Calculated properties

At the r2SCAN+rVV10 level, Bi$_2$Zn$_2$Sb$_4$Te$_4$Se$_2$S$_5$ [P-3m1] shows a theoretical density of 5.97 g/cm³ and an E$_{coh}$ of 3.03 eV atom⁻¹.
According to r2SCAN meta-GGA, Ba$_2$Ca(BO$_3$)$_2$ [C2/m] has a calculated E$_{gap}$ of 5.4 eV.